First-principles data

formula  system  theory  remark  log10 of the uptake rate on Ru(0001) over that on bare HfO2 (250 °C)
bare Ru(0001) versus bare amorphous HfO2  initial uptake of bis(cyclopentadienyl)ruthenium with no inhibitor, precursor at 10 Pa  transition-state theory on r2SCAN+rVV10 (no better than guessing on published processes)  this method missed its lab check on sticking probabilities; first steps on ideal surfaces, not a film's selectivity; one patch of a glass that a learned potential made; this approach missed its lab check on selectivity; uptake on Ru(0001) may be too high; uptake on bare HfO2 is rough  10.1